amorphous In-Ga-Zn-O (In:Ga:Zn = 3:2:1), Zn atom (bonded to 4 O; 3.39 Å from the defect) at interstitial H (charge -1; as H on metal; nearest metals In at 1.8 Å, Ga at 2.0 Å, Zn at 2.0 Å, Ga at 2.8 Å and Ga at 3.1 Å) by LAK on r²SCAN geometries (remark: such values missed their lab check; a learned potential made the glass; usually not the lowest form at this charge) → quadrupole coupling C_Q of ⁶⁷Zn 33.6 MHz
amorphous indium-zinc oxide (1:5 In:Zn), Zn atom (bonded to 4 O; to 5 O without the defect; 3.90 Å from the defect) at interstitial H (charge -1; as H on metal; nearest metals Zn at 1.7 Å, Zn at 1.7 Å, Zn at 2.6 Å, In at 2.6 Å and In at 3.3 Å) by HSE06 on r²SCAN geometries (remark: such values missed their lab check; a learned potential made the glass; usually not the lowest form at this charge) → quadrupole coupling C_Q of ⁶⁷Zn -15.0 MHz
amorphous Ga-Zn oxide (Ga:Zn = 2:1), Zn atom (bonded to 4 O; 3.82 Å from the defect) at an O vacancy holding one H (charge -1; as H on metal; the missing O was bonded to 2 Ga and 2 Zn; nearest metals Ga at 1.8 Å, Zn at 2.1 Å, Zn at 2.1 Å, Ga at 2.4 Å and Ga at 3.3 Å) by LAK on r²SCAN geometries (remark: such values missed their lab check; a learned potential made the glass; metals trap two of the electrons; includes a lasting rearrangement of the glass) → quadrupole coupling C_Q of ⁶⁷Zn 9.3 MHz
amorphous In-Ga-Zn-O (In:Ga:Zn = 1:1:4), Zn atom (bonded to 4 O; 3.93 Å from the defect) at interstitial H (charge +1; as a hydroxyl; nearest metals Zn at 2.4 Å, Zn at 2.5 Å, Zn at 2.5 Å, Zn at 2.7 Å and In at 3.2 Å) by LAK on r²SCAN geometries (remark: such values missed their lab check; a learned potential made the glass) → quadrupole coupling C_Q of ⁶⁷Zn 25.5 MHz
amorphous indium-zinc oxide (1:3 In:Zn), Zn atom (bonded to 5 O; to 4 O without the defect; 2.64 Å from the defect) at interstitial H (charge -1; as a hydroxyl; nearest metals Zn at 2.2 Å, Zn at 2.4 Å, Zn at 2.5 Å, Zn at 2.5 Å and Zn at 2.6 Å) by DFT-r2SCAN (remark: such values missed their lab check; a learned potential made the glass; it may ionize in a larger cell; metals trap two of the electrons, and in HSE06 such forms are almost never as stable as charge +1) → quadrupole coupling C_Q of ⁶⁷Zn -24.3 MHz, field-gradient asymmetry η 0.73
amorphous indium-zinc oxide (2:1 In:Zn), Zn atom (bonded to 4 O; 3.71 Å from the defect) at interstitial H (charge -1; as H on metal; nearest metals In at 1.8 Å, In at 2.0 Å, Zn at 2.9 Å, Zn at 3.1 Å and In at 3.4 Å) by DFT-r2SCAN (remark: such values missed their lab check; a learned potential made the glass; usually not the lowest form at this charge) → quadrupole coupling C_Q of ⁶⁷Zn 9.7 MHz, field-gradient asymmetry η 0.70
amorphous gallium-zinc oxide (5:1 Ga:Zn), Zn atom (bonded to 5 O at 1.95 to 2.49 Å), no defects, quench #8 by LAK on r²SCAN geometries (remark: such values missed their lab check; a learned potential made the glass; the sign means little, as η is near 1) → quadrupole coupling C_Q of ⁶⁷Zn 17.9 MHz
amorphous indium-zinc oxide (1:1 In:Zn), Zn atom (bonded to 4 O; 3.81 Å from the defect) at an O vacancy (charge +2; the missing O was bonded to 1 In and 3 Zn; nearest metals In at 1.9 Å, Zn at 2.2 Å, Zn at 2.6 Å, Zn at 3.0 Å and Zn at 3.3 Å) by DFT-r2SCAN (remark: such values missed their lab check; a learned potential made the glass; includes a lasting rearrangement of the glass) → quadrupole coupling C_Q of ⁶⁷Zn 37.2 MHz, field-gradient asymmetry η 0.21
amorphous Ga-Zn oxide (Ga:Zn = 1:2), Zn atom (bonded to 4 O at 1.87 to 2.07 Å), defect-free, quenched sample 7 by r²SCAN with semicore states (remark: such values missed their lab check; a learned potential made the glass; the sign means little, as η is near 1) → quadrupole coupling C_Q of ⁶⁷Zn 20.3 MHz
amorphous gallium-zinc oxide (1:5 Ga:Zn), Zn atom (bonded to 5 O; 3.11 Å from the defect) at interstitial H (charge -1; as H on metal; nearest metals Zn at 1.6 Å, Zn at 1.8 Å, Zn at 3.1 Å, Zn at 3.2 Å and Ga at 3.3 Å) by HSE06 on r²SCAN geometries (remark: such values missed their lab check; a learned potential made the glass; usually not the lowest form at this charge) → quadrupole coupling C_Q of ⁶⁷Zn -21.9 MHz
amorphous In-Ga-Zn oxide (In:Ga:Zn = 2:3:1), Zn atom (bonded to 4 O at 1.96 to 2.02 Å), defect-free, quenched sample 3 by LAK on r²SCAN geometries (remark: such values missed their lab check; a learned potential made the glass) → quadrupole coupling C_Q of ⁶⁷Zn 20.0 MHz
amorphous In-Ga-Zn-O (In:Ga:Zn = 4:1:1), Zn atom (bonded to 4 O; 2.33 Å from the defect) at interstitial H (charge +1; as a hydroxyl; nearest metals Zn at 2.3 Å, Ga at 2.5 Å, In at 2.6 Å, In at 3.4 Å and In at 3.4 Å) by DFT-r2SCAN (remark: such values missed their lab check; a learned potential made the glass; includes a lasting rearrangement of the glass) → quadrupole coupling C_Q of ⁶⁷Zn 30.1 MHz, field-gradient asymmetry η 0.35